Crystal  Space group  Method  B$_0$ [GPa]
YSr$_2$F$_8$  P-1, triclinic  DFT (r2SCAN)  58